First-principles data

Formula & Symmetry & System & Method & Remark & Surface energy [J/m2] \\
\hline
orthorhombic Cd₂ZnSe₃ & Imm2 & (010) surface, d_slab = 12.6 Å & HSE12 & doubtful: it includes the strain energy of another functional's geometry & 0.34 \\